First-principles data

At the rev-vdW-DF2//r²SCAN+rVV10 level, the etch step (*O)3Si(OH) + HF(g) + HF(g) → (*O)2SiF(OH) + *OH + HF(g) (HF breaking the Si-O back bond, with a second HF as the proton's relay) on amorphous SiO2 with an OH coverage of 4.1 nm⁻² (at a site where one Si atom starts bonded to O at 1.60, O at 1.63, O at 1.64, O at 1.64 Å, 1.45 nm² cell) (remark: not checked against measurements; a better way to the gas may need less; one patch of a glass that a learned potential made; one site of one small amorphous model; the surface is metastable, as it has a lower form) shows a product desorption energy of 0.20 eV. At the HSE06//r²SCAN+rVV10 level, a rearranged form of amorphous InGaZnO4 with OH, after replacing 0.9 OH per nm² by Br (1.16 nm² cell) (remark: one patch of a glass that a learned potential made) shows a highest occupied state of the slab's upper half relative to the vacuum level of -7.75 eV and a LUMO level of the upper half of the slab relative to vacuum of -4.43 eV. According to optB88-vdW//rev-vdW-DF2, CH3CH2OH on Ru(0001) in the presence of preadsorbed Cp (1.9 × 10¹⁴ cm⁻²) (1.59 nm² cell) (remark: the same calculation in rev-vdW-DF2 missed its lab check on clean surfaces; the clean surface's cell may differ in width) has an E_ads − E_ads(clean surface), positive if weaker of 0.13 eV. According to ωB97M-V/SMD//B3LYP-D4 with no outer waters, the formation of [Zr(C6H5O7)(OH)(H2O)4] and H2O from [Zr(OH)4(H2O)2] and C6H8O7 in aqueous solution (ligand, in any protonation state: citrate) (remark: not checked against measurements, and ωB97M-V/SMD's mean absolute error on binding constants is 8.1 log units) has a log Keq at 25 °C of 11.9 and a standard Gibbs free energy of reaction at 25 °C of -67.9 kJ mol⁻¹. According to ωB97X-D3(BJ), gaseous RuO(OH)2⁺ (doublet, cation of: dihydroxooxoruthenium) has a q_Hirshfeld(Ru) of 1.03 e, a Hirshfeld charge on the terminal O atom bonded to the central Ru of -0.08 e, a Hirshfeld charge per hydroxo ligand of 0.02 e, a Hirshfeld ρs(Ru) of 0.70, a net Hirshfeld spin population at the lone O ligand of the central Ru of 0.01 and a Hirshfeld spin population ρs of each hydroxo group of 0.15. According to LAK on r²SCAN geometries, an O atom (bonded to 3 In and 1 Zn; 2.61 Å from the defect) at an O vacancy holding one H (charge -1; as H on metal; the missing O was bonded to 2 In and 2 Zn; nearest metals In at 1.6 Å, In at 1.9 Å, In at 2.5 Å, Zn at 2.5 Å and Zn at 2.8 Å) in amorphous multicomponent oxide with In, Ga and Zn cations in a mole ratio of 5:1:6 (remark: such values missed their lab check; a learned potential made the glass; it may ionize in a larger cell; metals trap two of the electrons, and in HSE06 such forms are almost never as stable as charge +1; includes a lasting rearrangement of the glass) has a ¹⁷O QCC (C_Q) of 2.63 MHz. According to r²SCAN, an O atom (neighbours In at 2.05 Å (which has 4 O), In at 2.16 Å (6 O), In at 2.38 Å (6 O), In at 2.41 Å (6 O); 1.82 Å from the defect) at an O vacancy (charge +2; the missing O was bonded to 3 In; nearest metals In at 2.2 Å, In at 2.4 Å, In at 2.6 Å, In at 3.2 Å and Zn at 3.3 Å) in amorphous InZnO_x (In/Zn = 2/1) (remark: such values missed their lab check; a learned potential made the glass; the sign means little, as η is near 1) has a ¹⁷O QCC (C_Q) of 2.45 MHz and a quadrupolar asymmetry of 0.89. According to r²SCAN+rVV10, w-AlN with 4.17% As on the anion sublattice (stress-free, Al48N46As2 cell) has a longitudinal wave velocity along the c axis at constant electric displacement of 10.89 km s⁻¹. At the rev-vdW-DF2//r²SCAN+rVV10 level, the reaction Ge2H6(g) + H* → GeH3* + GeH4(g) (exchange with a surface group; the two bonds swap partners) at a surface Si atom on H-covered Si(001)-2×1, strained by −3.0% in its plane (2.22 nm² cell) (remark: not checked against measurements) shows a ΔE_ads before reaction (negative if bound) of -0.29 eV, a reaction energy from separated reactants to separated products of -0.16 eV, an energy change from separated reactants to products still adsorbed on the surface of -0.32 eV and a desorption energy of the gaseous product of 0.16 eV. At the rev-vdW-DF2//r²SCAN+rVV10 level, the etch step *AlF + *F → AlF2(g) (the Al is an adatom, and takes F from the terrace) on Al(111) with 0.9×10¹⁴ F/cm² on its terrace (1.10 nm² cell) (remark: not checked against measurements; the initial surface has a lower form) shows a surface reaction energy before product desorption of -0.65 eV. At the r²SCAN+rVV10 level, HI adsorbed on a free monolayer of MoS2 (coverage 0.72 per nm², intact) shows a shortest adsorbate-surface I(ads)···S(surf) contact (non-bonded) of 3.47 angstrom and a largest change in I–H bond distance upon adsorption of 0.007 angstrom. At the HSE06-D3(BJ)//r²SCAN+rVV10 level, the reaction O-H* + MoO2Cl2 → O-MoO2Cl* + HCl at a full inhibitor layer of dichlorodimethylsilane (bound by SiMe2Cl2 + H* → SiC2H6Cl* + HCl; 3.6 per nm²), less one molecule per cell, on amorphous Al2O3 with 7.2 OH per nm² (1.11 nm² cell) (remark: not checked against measurements; one patch of a glass that a learned potential made; the slab has a lower form) shows a transition-state energy referenced to the reactants at infinite separation of 0.54 eV, an activation energy Ea referenced to the adsorbed state of 1.37 eV, a ΔE, separated reactants → adsorbed products of 0.23 eV and a reaction energy from the separated reactants to the separated products of -0.11 eV. At the r²SCAN level, wurtzite-structure GaN with 12.5% cation-site occupancy by silicon and 4.17% charge-compensating metal-site vacancies (stress-free, one quasi-random Ga40Si6N48 cell) (remark: not checked against measurements) shows a clamped static relative permittivity perpendicular to the c axis of 9.59 and a static dielectric constant along c at fixed strain of 10.61. At the r²SCAN level, a Zn atom (bonded to 4 O; 3.72 Å from the defect) at an O vacancy holding one H (charge -1; as H on metal; the missing O was bonded to 4 Zn; nearest metals Zn at 1.3 Å, Zn at 1.7 Å, Zn at 1.7 Å, Zn at 2.8 Å and In at 3.3 Å) in amorphous InZnO_x (In/Zn = 1/3) (remark: such values missed their lab check; a learned potential made the glass; it may ionize in a larger cell; metals trap two of the electrons, and in HSE06 such forms are almost never as stable as charge +1; includes a lasting rearrangement of the glass) shows a QCC C_Q for Zn-67 of -17.5 MHz and a quadrupolar asymmetry of 0.66. At the RPBE//rev-vdW-DF2 level, CH3C(O)2CHC(CH2)O on Rh(211) (remark: the same calculation in rev-vdW-DF2 missed its lab check) shows a formation energy E_f with respect to gaseous CH4, H2O and H2 of 7.92 eV. According to PBE0-D3(BJ)//ωB97X-D3(BJ), the unimolecular decomposition of SiCl2(OH)2(g) to SiCl(OH)2(g) and Cl(g) (remark: not checked against measurements) has a dissociation energy at 0 K of 4.81 eV.